o-HfO<sub>2</sub> (Pca2<sub>1</sub>), carbon–magnesium complex (C<sub>O</sub>–Mg<sub>Hf</sub>), charge +1, spin 1/2, on the O site with 3 Hf at a mean 2.10 Å, about C1 symmetry, nucleus: O with 1 Mg at 2.03 Å and 3 Hf at 2.14 to 2.22 Å, 3.21 Å from the atom with the most spin by DD-PBE0 on HSE06 geometries (remark: the electron may be partly the host's own) => isotropic ¹⁷O hyperfine coupling a -8.68 MHz, axial ¹⁷O hyperfine coupling b (A∥ = a + 2b) -2.09 MHz, quadrupole coupling eQVzz/h of ¹⁷O 1.46 MHz, net spin on the atom (in its Voronoi cell) 0.019 electrons
reaction Rh(C2H4)2(Cp)* → Rh(C2H4)2* + (Cp)* on Rh(111) precovered with 7.6 CO per nm², surface cell area 1.57 nm² by optB88-vdW//rev-vdW-DF2 (remark: the same calculation in rev-vdW-DF2 missed its lab check on clean surfaces' barriers; any barrier to entering the layer is left out; DFT didn't follow the whole path) => energy of the transition state relative to the gas-phase reactant -1.55 eV
Si dangling bond back-bonded to two O atoms and one Si atom near the SiO<sub>2</sub>/Si<sub>0.75</sub>Ge<sub>0.25</sub>(110) interface (Si<sub>0.75</sub>Ge<sub>0.25</sub> strained to Si), 1.4 Å into the amorphous SiO2 from interface 1, total charge 0, reaction: Si-H + NH3 → Si-NH2 + H2 by r2SCAN+rVV10 + transition-state theory with a kT/h prefactor (remark: one path at one site in one model; an end point may not be fully relaxed; more than one step, with one saddle converged; not checked against measurements) => log10 of the zero-point-corrected forward rate per second (at 125 °C) 3.6, log10 of the zero-point-corrected forward rate per second (at 400 °C) 7.7, log10 of the zero-point-corrected reverse rate per second (at 125 °C) 1.3, log10 of the zero-point-corrected reverse rate per second (at 400 °C) 6.3
(10-10) face of AlN whose topmost Al atoms each carry one NH<sub>2</sub> and whose topmost N atoms each carry one H, band of the symmetric N-H stretch of NH2 bonded to Hf (2 modes per cell) at the reacting site after the step N-H* + N-Hf(NH2)3* → (N)2Hf(NH2)2* + NH3 (earlier: HfCl4 binds at N-H and loses Cl as HCl, then NH3 replaces the grafted group's Cl with NH2, releasing HCl (three times)), cell area 0.9 nm² by r2SCAN+rVV10 (remark: the product may have lower forms) => harmonic wavenumber (intensity-weighted mean) 3469 cm-1, anharmonic wavenumber (Morse estimate) 3309 cm-1, harmonic wavenumber with D in place of H 2508 cm-1